First-principles data

crystal, symmetry, system, method, remark, result, measured
"free-standing α-Ga2O3(11-20) thin film (corundum, R-3c, 2 cation layers)", -, "indexed with a = 5.0 Å, b = 5.0 Å, c = 13.4 Å, no adsorbates", LDA on r²SCAN+rVV10 geometries, not checked against measurements, energy of the crystal that it was cut from relative to the bulk β (C2/m) phase -6.1 meV per cation, -
2H-molybdenum disulfide, -, "(O_S–N_S) defect complex, 2H polytype, at the measured lattice, charge -1, atom: Mo with 1 N at 2.02 Å, 1 O at 2.08 Å and 4 S at 2.41 to 2.42 Å, 2.0 Å from the defect", r²SCAN, -, Bader charge of Mo (ground state) 1.50 e; change in the Bader charge of Mo (from the perfect crystal) 0.24 e, -
Ni(CH2CHCH2)Cp adsorbed on Ni/Si-terminated NiSi(010) (axes b < a < c), -, -, r²SCAN+rVV10//rev-vdW-DF2, the same calculation in rev-vdW-DF2 missed its lab check on binding energies, harmonic free energy of adsorption at 10 Pa (200 °C) -1.12 eV; harmonic free energy of adsorption at 10 Pa (300 °C) -0.83 eV; harmonic free energy of adsorption at 10 Pa (400 °C) -0.55 eV, -
initially clean GaAs(110) with 6.7 adsorbed HF molecules per nm², -, "removal of one surface atom as GaF3(g), 1.35 nm² surface cell", r²SCAN+rVV10, not checked against measurements; an upper bound, "removal energy (at the easiest site found, with any ligands taken from the surface) 2.83 eV", -
gas-phase reaction WCl5(PH3) → WCl5 + PH3, -, -, ωB97M(2)//PBE0-D3(BJ), this method missed its lab check; spin-orbit coupling is treated only roughly, bond dissociation enthalpy at 298 K 71.9 kJ/mol, -
the aqueous cleavage of the Ge-O bond of Ge(OH)F2-OGe(OH)3 (a cluster model of GeO2) by acid hydrolysis with H3O⁺, -, "3 further explicit waters, etchant at 1 mol/L, associative path", r²SCAN-D4/SMD//B3LYP-D4, "this method missed its lab check; in ωB97M-V/SMD it lies below a neighboring minimum, so is no barrier from that side; probably too high, as the hydronium must stay beside the bond", "Gibbs energy of the third transition state relative to the separated reactants (H transfer, 25 °C) 4.4 kJ/mol", -
interstitial N in a stack of monoclinic HfO2(010) between TiN(001) electrodes, -, "2.1 Å from the electrode's outer plane at interface 1, 9.4×10¹³ per cm²", r²SCAN, one site in one model; the defect moves or rebonds away from this site; includes a wider rearrangement of the stack; not checked against measurements, formation energy at the electrode's Fermi level (against N2 molecules) -3.45 eV, -
cubic Laves phase SrAl2, -, r²SCAN geometry, PBEsol, -, mean Fermi velocity 7.15 ×10⁵ m/s, -
alpha-quartz silica, -, "(H_i–N_O) defect complex, charge -1, spin 1/2, about C1 symmetry, nucleus: N with 1 H at 1.08 Å and 2 Si at 1.67 Å, part of the defect, 1.08 Å from the atom with the most spin", HSE06, this charge is never the stable one, net p spin on the atom (in its PAW sphere) 0.047 electrons, -
nickel monoaluminide, No. 221, "substrate-free layer, 1.86 nm thick, parallel to the (100) plane, 13 atomic planes, both outermost planes Al, [010] transport at 300 K", RPBE on rescaled r²SCAN geometries, not checked against measurements, ballistic conductance per width (Fermi level shifted by -0.2 eV) 23.8 G₀/nm; ballistic conductance per width (Fermi level shifted by -0.1 eV) 23.0 G₀/nm; ballistic conductance per width (Fermi level shifted by +0.1 eV) 24.4 G₀/nm; ballistic conductance per width (Fermi level shifted by +0.2 eV) 24.1 G₀/nm, -
rock salt Al0.67Sc0.33N with Ca on 6.25% of the cation sites and compensating vacancies on 2.08% of the N sites, -, "stress-free, one quasi-random Al29Sc16Ca3N47 cell", r²SCAN+rVV10, -, mean Bader charge of Al 2.51 e; mean Bader charge of Sc 1.88 e; mean Bader charge of Ca 1.37 e; mean Bader charge of N -2.28 e, -
zinc-blende gallium phosphide, -, Sn_P, r²SCAN with HSE06 band edges, this method missed its lab check, transition level above valence band (+1/0) 0.33 eV; transition level below conduction band (+1/0) 1.93 eV; transition level above valence band (0/-1) 0.77 eV; transition level below conduction band (0/-1) 1.49 eV, "GaP (zincblende, F-43m): defect level below the conduction band 65 meV, or 0.065 eV (for Sn, donor)"